Computed values

| formula | symmetry | system | functional | remark | result |
|---|---|---|---|---|---|
| gaseous Si(vinyl)F3 | - | name: trifluoro(vinyl)silane | PBE0-D3(BJ)//ωB97X-D3(BJ) | not checked against measurements; the ion is at best metastable | anion vertical detachment energy 0.46 eV |
| the gas-phase dissociative ionization e⁻ + TiF2(NH3) → TiF(NH3)⁺ + F + 2 e⁻ | - | - | PBE0-D3(BJ)//ωB97X-D3(BJ) | not checked against measurements | thermochemical onset at 0 K 12.35 eV |
| amorphous multicomponent oxide with In, Ga and Zn cations in a mole ratio of 4:1:1 | - | O atom (neighbours In at 2.06 Å (which has 5 O), In at 2.13 Å (5 O), In at 2.21 Å (5 O), In at 2.45 Å (5 O); 2.4 Å from the defect) at an O vacancy (charge +2; the missing O was bonded to 2 In and 2 Ga; nearest metals Ga at 2.2 Å, In at 2.3 Å, In at 2.5 Å, Ga at 2.8 Å and Zn at 3.3 Å), spectrum broadened by 1 eV, photon energies calibrated using the experimental ZnO peak | r²SCAN with half a core hole | such values missed their lab check; a learned potential made the glass; includes a lasting rearrangement of the glass | location of the 5th of 5 maxima in the O K-edge absorption cross-section 543.0 eV |
| MgF2(110) | - | reaction Mg* + 2 F* + Hacac(g) → Mg vacancy + MgF(acac)(g) + HF(g) at a top Mg atom (originally bonded to 5 F), 1.58 nm² cell | HSE06-D3(BJ)//r²SCAN+rVV10 | r2SCAN+rVV10 missed its lab check on which materials etch | overall reaction energy per removed atom 5.04 eV |
| aluminum | - | Hf_{Al} center | DFT-PBEsol | this method missed its lab check | relaxation volume 5.7 Å3; strain derivative of the formation energy under tensile biaxial strain in the (111) plane -33 meV/%; dE_f/dε (uniaxial stress ∥ [100], tensile ε > 0) -9 meV/% |
| β-Si3N4(0001) terminated with 6.0 NH2 and 6.0 NH groups per nm² | - | reaction N-TaCl4* + NH3 → N-TaCl3(NH2)* + HCl (co-reactant's ligand exchange; following N-H* + TaCl5 → N-TaCl4* + HCl; the grafted Ta is bonded to one N of the surface; one surface proton has also moved), 1.50 nm² supercell | transition-state theory on r²SCAN+rVV10 | this method missed its lab check on barriers; the products lie above the transition state; the saddle may be that of another motion | log10 of the rate constant in s⁻¹ from the adsorbed state at 400 °C 3.2 |
| the gas-phase reaction CrCp2 + HF → CrCpF + CpH | - | - | PBE0-D3(BJ) | not checked against measurements; a ground state's spin is unsure; the products need a change of spin; the barrier from the reactants' complex may be much higher | enthalpy of activation, ΔH‡, at T = 298 K for a single step, with separated reactants as the zero of enthalpy 89.7 kJ mol⁻¹; ΔS_act at 298 K, 1 bar (one step, reactants at infinite separation) -142 J/(mol K) |
| substitutional W on the Ru site in amorphous Ru37Ta37N26 | - | site average | DFT-r2SCAN | not checked against measurements; a learned potential made the glass; only 2 sites gave a value; sites were chosen for an easy hop of the host's atom | E_bind to an adjacent Ru vacancy (> 0 for attraction) 0.20 eV; jump barrier into an adjacent ruthenium vacancy 1.15 eV; vacancy-hop activation energy relative to Ru self-diffusion (migration barrier difference minus binding energy) -0.51 eV |
| Ru(cyclo[CCHCHCHCHCH])* → Ru* + cyclo[CCHCHCHCHCH]* on Al-terminated RuAl(100) | - | - | harmonic transition-state theory on RPBE//rev-vdW-DF2 | only an estimate, as no saddle converged | log10 of the forward rate coefficient in s⁻¹ at 200 °C 6.9; log10 of the forward rate coefficient in s⁻¹ at 300 °C 8.1; log10 of the forward rate coefficient in s⁻¹ at 400 °C 8.9; log10 of the reverse rate constant in s⁻¹ at 300 °C, per site at unit coverages 9.5 |
| amorphous multicomponent oxide with In, Ga and Zn cations in a mole ratio of 4:2:3 | - | Zn atom (bonded to 4 O; 2.90 Å from the defect) at interstitial H (charge -1; as H on metal; nearest metals In at 1.7 Å, In at 2.1 Å, Zn at 2.9 Å, Ga at 3.0 Å and In at 3.1 Å) | HSE06 on r²SCAN geometries | such values missed their lab check; a learned potential made the glass; usually not the lowest form at this charge | ⁶⁷Zn quadrupolar coupling constant C_Q 32.5 MHz |
| gaseous RuCl2(NH2) | - | name: amidodichlororuthenium | ωB97X-D3(BJ) | - | energy of zero-point vibrations 0.784 eV; lowest normal-mode frequency (harmonic) 106 cm^-1; harmonic wavenumber of the highest-frequency mode 3622 cm^-1 |
| surface decomposition of SiBr2I* to SiBr2* + I* on the Si termination of Mo3Si(110) | - | - | r²SCAN+rVV10//rev-vdW-DF2 | the same calculation in rev-vdW-DF2 missed its lab check | barrier height from the adsorbed reactant to the transition state 0.12 eV |
| the gas-phase dissociative ionization e⁻ + AlMe2(OSiH3) → AlMe(OSiH3) + CH3⁺ + 2 e⁻ | - | - | PBE0-D3(BJ)//ωB97X-D3(BJ) | not checked against measurements | thermochemical onset at 0 K 13.37 eV |
| molybdenum | Im-3m | B_i at the pure edge dislocation, b = (1/2)⟨111⟩,, Burgers vector b = 1/2⟨111⟩, ξ = ⟨112⟩, glide on (110), linear defect density of 1 per 7.7 Å | r²SCAN on PBEsol geometries | this method missed its lab check in other metals | defect–dislocation interaction energy, with attraction counted as positive 2.44 eV |
| Heusler ScCu2Ga | Fm-3m | r2SCAN structure | LAK + Boltzmann transport with a constant relaxation time | the same calculation in r2SCAN missed its lab check on Hall coefficients for a constant mean free path | normal Hall coefficient at 295 K (low field, negative for n-type conduction) 0.100 ×10⁻¹⁰ m³/C |
| antiperovskite TlY3C | Pm-3m | DFT-r2SCAN optimised crystal structure | DFT-HSE06 | its Fermi surface is small, so slight doping could change this greatly | average carrier speed at the Fermi level 3.36 ×10⁵ m/s |
| aqueous reaction in which water, with help from H3PO4, splits the Si-N bond of SiH3-NHSiH3 (a molecular model of polysilazane or H-rich nitride) | - | with 3 extra explicit water molecules and 1 M etchant, via an associative route | ωB97M-V/SMD//B3LYP-D4 | this method missed its lab check | Gibbs energy change ΔG for forming the prereaction complex from the separated reactants at 25 °C 37.1 kJ mol⁻¹; ΔG_TS1 relative to the sum of the isolated reactants (Si–O bond making, T = 25 °C) 50.3 kJ mol⁻¹; ΔG_IM relative to the sum of the isolated reactants (adduct intermediate, T = 25 °C) 27.9 kJ mol⁻¹; relative Gibbs energy of the post-reaction complex (25 °C, separated reactants as zero) -14.9 kJ mol⁻¹ |
| gaseous WOBr2⁻ | - | doublet, anion of: dibromooxotungsten | B2GP-PLYP-D3(BJ)//ωB97X-D3(BJ) | - | electronic energy difference E(quartet) − E(doublet) 0.57 eV |
| cation-codoped polar orthorhombic ZrO2 containing Gd (6.25% of cation sites) and Ta (6.25% of cation sites) | - | no applied stress, one quasirandom Zr28Gd2Ta2O64 supercell, single-domain homogeneous reversal, Pbcm-mediated, O crossing from one side of the cation planes to the other | DFT (LDA) | not checked against measurements | polarisation switching barrier 126.2 meV per formula unit; energy difference between the reversed and initial states at fixed dopant positions -0.2 meV per formula unit; P_s along c (ΔP/2) 66.2 μC/cm² |
| SiO2-covered Si(001) (model #3) | - | Si atom (bonded to 4 O at 1.59 to 1.61 Å; 6.1 Å into the amorphous SiO2 from the interface) in a stack | r²SCAN ΔSCF on HSE06 geometries | atoms' shifts narrowly missed their lab check; one small model of the interface; the frozen core made Si's shifts 12% too large in test molecules; includes this model's interface dipole | Si 2p XPS peak shift towards higher binding energy from the average position inside the elemental silicon 4.16 eV |
| gaseous GaH3(NH3) | - | name: amminetrihydridogallium | ωB97M-V//ωB97X-D3(BJ) | not checked against measurements; the ion is at best metastable | vertical photodetachment energy of the anion (loosely associated fragments) 1.09 eV |
| amorphous phase of SiO2 | - | reaction Si-O + H2O → Si-OH + H-O of one molecule with one Si-O bond, transition state for one 1.63 Å Si–O bond chosen for a low TS energy, attacked Si bonded to 4 O, leaving O bonded to 2 Si with a bond angle of 117° | r²SCAN+rVV10 | a learned potential made the glass; the attacked bond doesn't fully break | imaginary-mode wavenumber with the rest of the host held rigid 1036 cm^-1; Si–O distance for the scissile bond (attacked to departing atom) 1.87 Å; Si–O_mol distance at the attacked Si 1.76 Å; distance between the O of the molecule and the transferred H 1.22 Å; distance d(O–H) between the leaving and transferred atoms 1.21 Å |
| 180° domain boundary on (11-20) in wurtzite Ga0.567Sc0.433N | - | inversion domain boundary of armchair type, one random atomic arrangement on 240 sites, no configurational averaging | r²SCAN on r²SCAN+rVV10 geometries | not checked against measurements | domain wall energy density 210 mJ/m²; average activation energy per unit wall area for moving a flat domain wall by one step 141 mJ/m² |
| isolated neutral Na–Al atom pair | - | lowest-energy state found, μ > 0 for Al(δ+) polarity | scalar-relativistic r²SCAN | - | μ at 0.1 Å separation -0.35 D; μ at 0.125 Å separation -0.69 D; μ at 0.15 Å separation -0.90 D; μ at 0.2 Å separation -1.20 D; μ at 0.25 Å separation -1.46 D; μ at 0.3 Å separation -1.70 D |
| Al-terminated CsCl-type NiAl(100) under a thin melt-quenched Si3N4 layer | - | 48 atoms/nm² layer, averaged over 2 samples, 131 Å² surface cell | DFT-r2SCAN | a learned potential made the layer | mean interatomic distance of bonded Al–N pairs linking added atoms and substrate 1.95 Å; mean interatomic distance of bonded Al–Si pairs linking added atoms and substrate 2.63 Å; mean interatomic distance of bonded Ni–N pairs linking added atoms and substrate 2.07 Å |
| Si(NH2)3(CH2SiH3) + H2O → SiH3(CH3) + Si(OH)(NH2)3 (in water) | - | 1 M undissociated species in pure water, implicit solvent only | r²SCAN-D4/SMD//B3LYP-D4 | checked against only a few measurements | change in Gibbs energy on reaction at 25 °C -105.5 kJ mol⁻¹ |
| hydrogenated amorphous SiCN with 39 atomic percent hydrogen (simulated as Si36N22C28H54) | - | reaction Si-N + HF → Si-F + H-N of one molecule with one Si-N bond, at one 1.77 Å bond picked as typical, with the attacked Si bonded to 1 N and 3 C, and the leaving N to 3 Si at angles of 113° and 119° to the bond, at the transition state | r²SCAN+rVV10 | the glass is a bond-switching model; the highest of 2 saddles | Bader charge on the attacked Si atom 2.81 e; q_Bader(leaving N) -2.12 e; Bader charge q of the F from the incoming molecule -0.83 e; QTAIM charge of the transferred H atom 0.55 e |
| gas-phase dissociative electron attachment e⁻ + SnMe3Cl → SnMe3 + Cl⁻ | - | - | r²SCAN-D4//ωB97X-D3(BJ) | not checked against measurements | thermochemical onset at 0 K 0.65 eV |
| isolated neutral Cl–Mo atom pair | - | lowest electronic state obtained, classical binary collision, repulsive part of the potential only, molybdenum on chlorine at rest, incident energy in the lab frame | scalar-relativistic r²SCAN | not checked against measurements | nuclear contribution to the stopping cross section at 371 eV 575 eV Å²; nuclear contribution to the stopping cross section at 1112 eV 1050 eV Å²; nuclear contribution to the stopping cross section at 3707 eV 1780 eV Å²; nuclear contribution to the stopping cross section at 11120 eV 2570 eV Å² |
| CH3CHNCH3* → CH3CNCH3* + H* on Cu(111) | - | - | rev-vdW-DF2 | this method missed its lab check | barrier height from the adsorbed reactant to the transition state 0.98 eV; apparent activation energy relative to the gas-phase reactant 0.26 eV |
| hydroxyl-covered wurtzite-type ZnO(0001) bearing 5.6 bridge-bonded OH groups per square nanometer | - | surface Zn atom (bonded to 5 O; 1.1 Å below the adsorbate-free surface's top heavy atom; one of 2 alike) beside intact adsorbed MeOH, surface coverage 0.92 nm⁻² | r²SCAN+rVV10 | the slab has an unscreened polarization field; a bond of the surface opens | d_min(Zn–O) 2.02 Å; maximum Zn–O bond length 2.19 Å |
| the Al adatom on La-terminated C15 Al2La(100) | - | ideal cut, lowest-energy termination | RPBE | not checked against measurements; uses lower magnetic states in which it wasn't relaxed; this ideal face wouldn't be stable in equilibrium | effective formation energy with chemical potentials set by the stoichiometric bulk crystal at 300 °C 0.05 eV |